First-principles data

crystal & symmetry & system & method & remark & result \\
\hline
Hf2Ti2O & P4/mmm & on the lattice of Hf2Zr2O & AM05 & - & average DOS within approximately ±0.2 eV of the Fermi level 0.882 states/eV per atom \\
InMgPdRu & #216 & under biaxial strain of -0.8% in the (111) plane & HSE06 & - & average DOS within approximately ±0.2 eV of the Fermi level 0.306 states/eV per atom; mean Fermi speed 7.691 10⁵ m/s; total energy per atom referenced to zero strain 1.989 meV atom⁻¹; avg. in-plane stress (+ = tension) -2.521 GPa \\
BPbTi$_{3}$ & #221 & - & LDA & - & average DOS within approximately ±0.2 eV of the Fermi level 0.785 states/eV per atom \\
LiSe$_{2}$Y & #123 & lattice fixed to that of LiYS$_{2}$ & vdW-DF-cx & - & average DOS within approximately ±0.2 eV of the Fermi level 0.125 states/eV per atom \\
BaAuInGa2 & Imm2 & on the lattice of BaZnInGa2 & r²SCAN & - & average DOS within approximately ±0.2 eV of the Fermi level 0.371 states/eV per atom; direction-averaged ω$_{p}$ 5.324 eV; mean ρ$_{0}$ × λ over crystal directions 14.46 10⁻¹⁶ Ω m² \\
BiNbZr & #139 & - & r²SCAN & - & average DOS within approximately ±0.2 eV of the Fermi level 0.540 states/eV per atom \\
LuNNiSi & #129 & - & MS-PBEl & - & average DOS within approximately ±0.2 eV of the Fermi level 0.305 states/eV per atom \\
B$_{4}$Nb$_{3}$ & #71 & - & HSE06 & - & average DOS within approximately ±0.2 eV of the Fermi level 0.253 states/eV per atom \\
SiTaZr & #139 & - & GGA-PBEsol & - & average DOS within approximately ±0.2 eV of the Fermi level 0.498 states/eV per atom; G$_{H}$ 66.21 GPa; polycrystalline Young's modulus (Hill) 175.3 GPa; direction-averaged ω$_{p}$ 4.333 eV; intraband plasma energy for polarisation parallel to the basal plane 4.682 eV; c-axis Drude plasma frequency 3.535 eV \\
NiSi & #198 & lattice fixed to that of NiGe & HSEsol & doubtful: the average over energy may be far from the value at the Fermi level itself, and can even change the other way & average DOS within approximately ±0.2 eV of the Fermi level 0.256 states/eV per atom \\
MgIrGa & I4mm & +2% biaxial strain in the (001) plane & LDA & - & average DOS within approximately ±0.2 eV of the Fermi level 0.480 states/eV per atom; mean Fermi speed 3.597 10⁵ m/s; total energy per atom referenced to zero strain 7.039 meV atom⁻¹; avg. in-plane stress (+ = tension) 3.557 GPa \\
Au$_{2}$InSb & #6 & [010] axis strained uniaxially by +0.75% & r²SCAN & - & average DOS within approximately ±0.2 eV of the Fermi level 0.385 states/eV per atom; mean Fermi speed 9.423 10⁵ m/s; total energy per atom referenced to zero strain 0.224 meV atom⁻¹; uniaxial stress (tension positive) 0.305 GPa \\
WVGeSi3 & Cm & - & HSE06 & - & average DOS within approximately ±0.2 eV of the Fermi level 0.262 states/eV per atom \\
La$_{2}$MgY & #119 & - & GGA-PBEsol & doubtful: the average over energy may be far from the value at the Fermi level itself, and can even change the other way & average DOS within approximately ±0.2 eV of the Fermi level 1.424 states/eV per atom \\
ScHfNi & P4/nmm & - & LDA (VWN) & - & average DOS within approximately ±0.2 eV of the Fermi level 0.962 states/eV per atom \\
Al$_{5}$Ni$_{4}$Pt & #123 & - & LDA & - & average DOS within approximately ±0.2 eV of the Fermi level 0.392 states/eV per atom \\
MgRuGa & Pmmm & +0.8% biaxial strain in the (100) plane & SG4 & - & average DOS within approximately ±0.2 eV of the Fermi level 0.655 states/eV per atom; mean Fermi speed 4.239 10⁵ m/s; total energy per atom referenced to zero strain 1.066 meV atom⁻¹; avg. in-plane stress (+ = tension) 1.024 GPa \\
LaRh2B2C & I4/mmm & - & LDA & - & average DOS within approximately ±0.2 eV of the Fermi level 0.375 states/eV per atom \\
AgCuTi$_{4}$ & #65 & - & r²SCAN & - & average DOS within approximately ±0.2 eV of the Fermi level 0.477 states/eV per atom \\
CaLaPd$_{2}$Sb$_{2}$ & #164 & lattice fixed to that of BaLaPd$_{2}$Sb$_{2}$ & r²SCAN & - & average DOS within approximately ±0.2 eV of the Fermi level 0.251 states/eV per atom \\
CaFe2Al3 & P4/mmm & - & r²SCAN & - & average DOS within approximately ±0.2 eV of the Fermi level 0.510 states/eV per atom; spin polarization P close to the Fermi level -31.71 %; maximum atom-resolved spin moment 2.410 Bohr magnetons \\
Ca$_{2}$HgRh$_{2}$ & #71 & - & GGA-PBEsol & - & average DOS within approximately ±0.2 eV of the Fermi level 0.692 states/eV per atom; G$_{H}$ 30.73 GPa; polycrystalline Young's modulus (Hill) 82.03 GPa; Hill-averaged Poisson ratio 0.335; v$_{L}$ (polycrystal) 4.004 km/s; polycrystalline transverse sound velocity 1.996 km/s \\
CaScAg2Pb2 & P-3m1 & on the lattice of CaScCu2Pb2 & r²SCAN & - & average DOS within approximately ±0.2 eV of the Fermi level 0.352 states/eV per atom \\
B$_{2}$Co$_{2}$Ta & #139 & under biaxial strain of -0.75% in the (110) plane & HSE03 & - & average DOS within approximately ±0.2 eV of the Fermi level 0.353 states/eV per atom; total energy per atom referenced to zero strain 2.449 meV atom⁻¹; avg. in-plane stress (+ = tension) -5.680 GPa \\